Calculated properties

CrN3U2 (Immm) by TM (remark: doubtful) => calculated energy gap 0.0 eV
BiLa2S (R-3m), La-site Ba, 1 out of 14 by vdW-DF3-opt1 (remark: doubtful: it includes the strain energy of another functional's geometry) => energy of substitution 0.4 eV
AuNbS3 (P21/m) by LDA => electronic density of states near the Fermi level (within about 0.2 eV) 0.089 states/eV per atom
Al3As2Ga3P4 (Cm), Ga-site Zn (site 3 of 3), 1 out of 9 by vdW-DF3-opt2 (remark: doubtful: it includes the strain energy of another functional's geometry) => energy of substitution 0.8 eV
K2UO4 (I4/mmm) by HSE06 => calculated largest eigenvalue gap in the neighborhood of the Fermi level 3.925 eV, calculated gap between the highest occupied and lowest unoccupied levels 3.925 eV
B2FeMn2 (P4/mbm), (101) surface plane, thickness t = 6.4 Å by HISS (remark: doubtful: it includes the strain energy of another functional's geometry) => surface formation energy 2.6 J m-2
AgTiZr, slab model of the (100) surface, about 9 Å thick, with mercury in place of the outermost silver by r2SCAN => electronic density of states near the Fermi level (within about 0.2 eV) 0.878 states/eV per atom, near-EF spin polarization 10.20 %, largest local magnetic moment (spin contribution) 1.470 μ_B
MoSiTa (Pnma) by PBEsol => E_f -0.5 eV/atom
TaMo2N3 (P-31m), neutral Mo vacancy (site 1 of 3), 36-atom cell by r2SCAN (remark: doubtful: the average over energy may be far from the value at the Fermi level itself, and can even change the other way) => electronic density of states near the Fermi level (within about 0.4 eV) 0.344 states/eV per atom
CoPt2Cu4 (Immm), (100) surface, 5.3 Å film by PBEsol => E_vac − EF 4.8 eV
AgAu3Cu2 (P4/mmm), (101) surface plane, thickness t = 10.9 Å by PBEsol => electronic density of states near the Fermi level (within about 0.2 eV) 0.309 states/eV per atom
ScZrIrAg (F-43m), neutral Sc-on-Ag antisite, 32-atom cell by r2SCAN => electronic density of states near the Fermi level (within about 0.4 eV) 0.790 states/eV per atom
F6Rb2Tc (P-3m1), neutral Li interstitial, periodic cell with 27 atoms by PBEsol => largest host-atom relaxation distance 0.154 Å
Ge3NiPdRu2Si (Cm) by HSE06 => atomic volume 14 Å^3/atom
FeGe2RuSr (I-4m2), (100) surface plane, thickness t = 4.1 Å by r2SCAN => magnetic moment 0.6 μB per atom
Hf3WC4 (C2/m) by HSE06 => electronic density of states near the Fermi level (within about 0.2 eV) 0.242 states/eV per atom
HfPdCuGa (F-43m), (110) surface, 4.4 Å film by PBEsol => surface formation energy 1.7 J m-2
AuCl6CuRb2 (I4/mmm), (100) surface plane, thickness t = 10.5 Å by PBEsol => electron affinity (EA) 5.4 eV
PbZrO3 (Pbam), Ga substituting for Pb (8-fold site), 1 in 8 by r2SCANh => calculated largest eigenvalue gap in the neighborhood of the Fermi level 1.909 eV, calculated gap between the highest occupied and lowest unoccupied levels 1.909 eV, total magnetic moment per cell 1 μ_B, largest local magnetic moment (spin contribution) 0.188 μ_B
Ag, substitutional In, 1 out of 27 by r2SCAN+D3(BJ) => energy of substitution -0.2 eV
9R-BaRuO3 (R-3m), Cd substituting for Ru (site 2 of 2), 1 in 6 by PBEsol => electronic density of states near the Fermi level (within about 0.4 eV) 0.603 states/eV per atom
Cd4Hg3S5Se2 (Cm), Se-site I (next to 3 Cd and 1 Hg), 1 out of 6 by HSE06 => calculated largest eigenvalue gap in the neighborhood of the Fermi level 0.244 eV, calculated gap between the highest occupied and lowest unoccupied levels 0.000 eV
AuNbTi (P4/nmm), neutral Au-on-Ti antisite defect, periodic cell with 24 atoms by r2SCAN => electronic density of states near the Fermi level (within about 0.4 eV) 0.835 states/eV per atom
Br6Tl2Zr (R-3), Tl-site Cd, 1 out of 8 by r2SCAN+rVV10 => lattice constant a 7.447 Å, lattice parameter c 17.89 Å, mean distance between the dopant and its 9 nearest neighbours 3.468 Å, lattice volume change on a per-atom basis 0.266 %